| Formula | Method | Remark | Activation barrier relative to the adsorbed reactant [eV] |
|---|---|---|---|
| *CHNH2 → *CHNH + *H on the Co/Si-terminated CoSi(100) facet | rev-vdW-DF2 | this method missed its lab check | 1.08 |